{"compound": "gaseous PdOCl⁻", "system": "triplet, anion of: chlorooxopalladium", "method": "PBE0-D3(BJ)//ωB97X-D3(BJ)", "remark": "the singlet is spin-contaminated, so the true gap is probably about twice this", "singlet–triplet electronic energy gap (E_S − E_T) [eV]": 0.44}